First-principles data

crystal, case, theory, remark, result
gaseous MoCp2Me2⁻, anion of: bis(cyclopentadienyl)dimethylmolybdenum, ωB97M-V//ωB97X-D3(BJ), -, spin multiplicity of the lowest electronic state 2
neutral Zn atom interacting with a neutral Rh atom in vacuum, "lowest state found, E(AB) − E(A) − E(B)", scalar-relativistic PBE0, not checked against measurements, interatomic potential energy U(r) at r = 0.3 Å 8504.7 eV; interatomic potential energy U(r) at r = 0.35 Å 5709.1 eV; interatomic potential energy U(r) at r = 0.4 Å 3953.8 eV; interatomic potential energy U(r) at r = 0.45 Å 2843.6 eV; interatomic potential energy U(r) at r = 0.5 Å 2073.4 eV; interatomic potential energy U(r) at r = 0.6 Å 1079.3 eV